DFT results

H-covered Si(100)-p(2×1) with all dimers doubly occupied (one H per dimer Si), Ni atom (in C8H18N2Ni; bonded to H and 2 N, and to 2 Si of the surface) of the adsorbed product of the step Si-H* + Ni(iPr-amd)2 → Si-Ni(iPr-amd)* + HiPr-amd (iPr-amd = N,N'-diisopropylacetamidinato), 0.85 nm⁻² coverage / r²SCAN on r²SCAN+rVV10 geometries (remark: the product may have lower forms) / ground-state Bader charge of Ni 0.35 e / QTAIM charge of Ni in the presence of the core hole, including the hole's charge 0.50 e / Bader electrons gained by the adsorbate upon core-hole creation (overestimates the charge transfer) 0.58
adsorbate-free Ni (111) facet, surface Ni atom (bonded to 9 Ni, and to Mo of the adsorbate; 0.1 Å below the adsorbate-free surface's top heavy atom) beside reacted MoO2Cl2 (split into ClMoO2 (on Ni) and Cl (on Ni)), 1.20 nm⁻² coverage / r²SCAN on r²SCAN+rVV10 geometries (remark: other products may be lower) / ground-state Bader charge of Ni -0.27 e / QTAIM charge of Ni in the presence of the core hole, including the hole's charge -0.07 e / ground-state spin moment localized on Ni 0.35 μB / on-site spin magnetic moment μs of Ni (XPS final state, with core hole) -0.01 μB
extra Ni atom in densified amorphous SiO2, q = +2, average of the lowest-energy sites of the cells / DFT-r2SCAN (remark: the glass is a bond-switching model) / Ni Bader charge 1.38 e / net spin magnetization 2 μB
excess Ni atom in non-crystalline GeO2, charge state +2, averaged over cells / DFT-r2SCAN (remark: a learned potential made the glass) / Bader charge on the nickel (Ni) atom at the migration transition state 1.31 e / total magnetisation at the diffusion saddle point 2 μB / NN distance of Ni (migration transition state, TS) 1.93 Å / E_strain(TS) of the amorphous host, migration 2.77 eV